DFT results

DFT (r2SCAN) gives Si occupying Co sites at the coincidence-lattice interface of B20-structured CoSi(001) against Ti-terminated TiN(111) (one antisite atom per 1.15 nm², matched at 6:15 surface cells, rotated by 0°, TiN strained by 1.5% and -2.4%) (remark: not checked against measurements; an idealized interface, with no sites tried inside the TiN; r2SCAN probably overstates its magnetism; the host has moments that may be an artifact; the interface was relaxed in a higher electronic state; the conductor would break within itself first) a free-surface segregation energy from a substitutional site in bulk CoSi (negative if bound) (antisite atom on the CoSi fracture surface) of -2.14 eV.